Calculated properties

Within r2SCAN+D3(BJ), O (P42/mnm) (at 3 GPa) is found to have a magnetization M of 1.00 Bohr magnetons per atom.
Within PBEsol, MoFe2Ni (P4/mmm) (P = 2.5 GPa) is found to have a magnetization M of 0.41 Bohr magnetons per atom.
Within PBEsol+SOC, BaFe2SbAs (I4mm) (cell parameters taken from BaMn2SbAs) is found to have a magnetization M of 0.18 Bohr magnetons per atom.
Within r2SCAN+rVV10, LaMnAsO6 (P312) is found to have a magnetization M of 0.33 Bohr magnetons per atom.